DFT (r2SCAN) predicts that a Ga atom (bonded to 5 O; 2.94 Å from the defect) at interstitial H (charge -1; as a hydroxyl; nearest metals Ga at 2.4 Å, Ga at 2.6 Å, Ga at 2.8 Å, Ga at 2.8 Å and Ga at 2.9 Å) in Ga2O3 in the amorphous phase (remark: such values missed their lab check; a learned potential made the glass; metals trap two of the electrons) has a quadrupole coupling C_Q of ⁷¹Ga of 19.8 MHz and a field-gradient asymmetry η of 0.23. LAK on r2SCAN geometries predicts that a Ga atom (bonded to 4 O; 3.84 Å from the defect) at an O vacancy (charge 0; the missing O was bonded to 3 Ga; nearest metals Ga at 1.6 Å, Ga at 1.7 Å, Ga at 2.3 Å, Ga at 2.9 Å and Ga at 3.1 Å) in amorphous In-Ga mixed oxide with a molar In-to-Ga ratio of 1:2 (remark: such values missed their lab check; a learned potential made the glass) has a quadrupole coupling C_Q of ⁷¹Ga of 11.3 MHz. LAK on r2SCAN geometries predicts that a Ga atom (bonded to 4 O; 3.76 Å from the defect) at an O vacancy with two H 2.7 and 4.2 Å away (charge +2; as one H on metal and a hydroxyl; the missing O was bonded to 3 Ga; the metals nearest to the vacant site are Ga at 2.0 Å, Ga at 2.1 Å, Ga at 2.4 Å, Ga at 2.8 Å and Ga at 3.4 Å) in amorphous Ga-Zn mixed oxide with a molar Ga-to-Zn ratio of 5:1 (remark: such values missed their lab check; a learned potential made the glass) has a quadrupole coupling C_Q of ⁷¹Ga of -8.7 MHz. DFT (r2SCAN) gives a Ga atom (with a share of the trapped electrons; neighbours O at 1.89, 1.94 and 1.95 Å; nearest metal In at 2.62 Å; 2.57 Å from the defect) at interstitial H (charge -1; as a hydroxyl; nearest metals In at 2.5 Å, Ga at 2.6 Å, Ga at 2.6 Å, In at 3.0 Å and Ga at 3.2 Å) in amorphous In-Ga oxide (In:Ga = 1:5) (remark: such values missed their lab check; a learned potential made the glass; metals trap two of the electrons, and in HSE06 such forms are almost never as stable as charge +1) a quadrupole coupling C_Q of ⁷¹Ga of -16.9 MHz and a field-gradient asymmetry η of 0.52. HSE06 on r2SCAN geometries predicts that a Ga atom (bonded to 4 O at 1.81 to 1.87 Å) (the highest in coupling of 3 such) in amorphous Ga-Zn oxide (Ga:Zn = 2:1) (defect-free, quenched sample 3) (remark: such values missed their lab check; a learned potential made the glass) has a quadrupole coupling C_Q of ⁷¹Ga of 21.7 MHz. DFT (r2SCAN) gives a Ga atom (bonded to 5 O; 3.20 Å from the defect) at interstitial H (charge -1; as a hydroxyl; nearest metals Ga at 2.4 Å, Zn at 2.6 Å, In at 2.8 Å, Ga at 3.0 Å and Ga at 3.1 Å) in amorphous In-Ga-Zn-O (In:Ga:Zn = 2:3:1) (remark: such values missed their lab check; a learned potential made the glass; metals trap two of the electrons, and in HSE06 such forms are almost never as stable as charge +1; includes a lasting rearrangement of the glass) a quadrupole coupling C_Q of ⁷¹Ga of 18.3 MHz and a field-gradient asymmetry η of 0.76. LAK on r2SCAN geometries gives a Ga atom (bonded to 4 O; 3.89 Å from the defect) at interstitial H (charge +1; as a hydroxyl; nearest metals Ga at 2.5 Å, In at 2.7 Å, Zn at 2.8 Å, Ga at 3.1 Å and In at 3.1 Å) in amorphous In-Ga-Zn oxide (In:Ga:Zn = 3:2:1) (remark: such values missed their lab check; a learned potential made the glass; includes a lasting rearrangement of the glass) a quadrupole coupling C_Q of ⁷¹Ga of 16.0 MHz. LAK on r2SCAN geometries predicts that a Ga atom (bonded to 4 O; 3.33 Å from the defect) at an O vacancy holding one H (charge +1; as H on metal; the missing O was bonded to 2 Ga and 1 Zn; nearest metals Zn at 1.6 Å, Ga at 1.7 Å, Ga at 3.1 Å, Ga at 3.1 Å and Ga at 3.3 Å) in amorphous In-Ga-Zn-O (In:Ga:Zn = 1:4:1) (remark: such values missed their lab check; a learned potential made the glass) has a quadrupole coupling C_Q of ⁷¹Ga of -25.4 MHz. HSE06 on r2SCAN geometries predicts that a Ga atom (bonded to 4 O; 3.00 Å from the defect) (the higher in coupling of 2 such) at interstitial H (charge -1; as a hydroxyl; nearest metals Zn at 2.2 Å, Zn at 2.4 Å, Ga at 2.5 Å, Ga at 3.0 Å and Ga at 3.0 Å) in amorphous Ga-Zn mixed oxide with a molar Ga-to-Zn ratio of 1:1 (remark: such values missed their lab check; a learned potential made the glass; metals trap two of the electrons; includes a lasting rearrangement of the glass) has a quadrupole coupling C_Q of ⁷¹Ga of 17.8 MHz.